Simulation summary

Calculations on an O atom (bonded to 3 In; 2.93 Å from the defect) at an O vacancy holding two H (charge 0; as two H on metals; the missing O was bonded to 1 Ga and 3 Zn; nearest metals Zn at 1.9 Å, Zn at 2.0 Å, Zn at 2.5 Å, Ga at 3.2 Å and Zn at 3.3 Å) in a-In–Ga–Zn–O with cation ratio In:Ga:Zn = 2:1:3 with r2SCAN (remark: such values missed their lab check; a learned potential made the glass) yield a nuclear quadrupole coupling constant C_Q of ¹⁷O of 5.20 MHz and an EFG asymmetry parameter η of 0.41.

Calculations on an O atom (bonded to 2 Ga and 1 Zn at 1.83 to 2.02 Å) in amorphous Ga-Zn oxide (Ga:Zn = 1:1) (defect-free, quenched sample 7) with HSE06 on r²SCAN geometries (remark: such values missed their lab check; a learned potential made the glass) yield a nuclear quadrupole coupling constant C_Q of ¹⁷O of 2.72 MHz.

Calculations on an O atom (bonded to 3 In and 1 Ga at 1.84 to 2.36 Å) in a-In–Ga–Zn–O with cation ratio In:Ga:Zn = 10:1:1 (quenched structure 7, no defects) with HSE06 on r²SCAN geometries (remark: such values missed their lab check; a learned potential made the glass) yield a nuclear quadrupole coupling constant C_Q of ¹⁷O of -2.36 MHz.

With r2SCAN, we obtain for an O atom (bonded to 2 Ga and 1 Zn; 3.24 Å from the defect) at an O vacancy (charge 0; the missing O was bonded to 2 Ga and 1 Zn; nearest metals Ga at 1.5 Å, Ga at 1.7 Å, Zn at 2.0 Å, Zn at 3.5 Å and Ga at 3.6 Å) in a-In–Ga–Zn–O with cation ratio In:Ga:Zn = 1:1:2 (remark: such values missed their lab check; a learned potential made the glass) a nuclear quadrupole coupling constant C_Q of ¹⁷O of 4.82 MHz and an EFG asymmetry parameter η of 0.64.

Calculations on an O atom (bonded to 2 In and 1 Zn; 2.98 Å from the defect) at an O vacancy holding one H (charge -1; as H on metal; the missing O was bonded to 3 In and 1 Zn; nearest metals In at 1.8 Å, In at 2.2 Å, Zn at 2.2 Å, In at 2.3 Å and Zn at 3.7 Å) in amorphous In-Ga-Zn oxide (In:Ga:Zn = 2:1:2) with HSE06 on r²SCAN geometries (remark: such values missed their lab check; a learned potential made the glass; it may ionize in a larger cell; metals trap two of the electrons, and in HSE06 such forms are almost never as stable as charge +1) yield a nuclear quadrupole coupling constant C_Q of ¹⁷O of 4.38 MHz.

With HSE06 on r²SCAN geometries, we obtain for an O atom (bonded to 1 In and 3 Zn at 1.93 to 2.23 Å) in amorphous In-Zn oxide (In:Zn = 1:5) (defect-free, quenched sample 4) (remark: such values missed their lab check; a learned potential made the glass; the sign means little, as η is near 1) a nuclear quadrupole coupling constant C_Q of ¹⁷O of -2.56 MHz.

Calculations on an O atom (bonded to 2 Ga and 1 Zn; 2.98 Å from the defect) at an O vacancy holding two H (charge 0; as two H on metals; the missing O was bonded to 3 Ga; nearest metals Ga at 1.8 Å, Ga at 2.1 Å, Ga at 2.2 Å, Ga at 3.1 Å and Zn at 3.4 Å) in non-crystalline Ga-Zn oxide of metal composition Ga:Zn = 5:1 with r2SCAN (remark: such values missed their lab check; a learned potential made the glass; the sign means little, as η is near 1) yield a nuclear quadrupole coupling constant C_Q of ¹⁷O of 5.02 MHz and an EFG asymmetry parameter η of 0.93.

Calculations on an O atom (bonded to 2 In, 1 Ga and 1 Zn; 3.39 Å from the defect) at interstitial H (charge -1; as H on metal; nearest metals Zn at 1.6 Å, Ga at 1.7 Å, Ga at 3.2 Å, Ga at 3.5 Å and Zn at 3.6 Å) in a-In–Ga–Zn–O with cation ratio In:Ga:Zn = 2:3:1 with r2SCAN (remark: such values missed their lab check; a learned potential made the glass; usually not the lowest form at this charge) yield a nuclear quadrupole coupling constant C_Q of ¹⁷O of 2.85 MHz and an EFG asymmetry parameter η of 0.89.